* substitutional Ti on the Mo site in freestanding 2H-MoS2 monolayer: r²SCAN+rVV10 + spin-orbit coupling (remark: such values missed their lab check) trap level Et − Ev (+/0) -0.21 eV, trap depth Ec − Et (+/0) 1.94 eV, (+1/0) transition level referenced to vacuum -6.34 eV, trap level Et − Ev (0/-) 0.68 eV, trap depth Ec − Et (0/-) 1.05 eV, (0/-1) transition level referenced to vacuum -5.45 eV